Computed values

gas-phase abstraction from SiH(CH3)3 by atomic fluorine to form Si(CH3)3 and HF
functional: PW6B95-D3(BJ) on a saddle from the learned potential OrbMol-v2
remark: not checked against measurements; DFT didn't confirm this saddle
electronic energy of the doublet transition state relative to the separated reactants: -10.5 kJ mol⁻¹

vapor-phase conversion of ZrF4 to Zr(CH3N(CH3)NH)F3 by protonolysis with (CH3)2NNH2 (byproduct HF)
functional: PW6B95-D3(BJ) on a saddle from the learned potential OrbMol-v2
remark: not checked against measurements; DFT didn't confirm this saddle
singlet transition-state energy without ZPE relative to the free reactants: 22.4 kJ mol⁻¹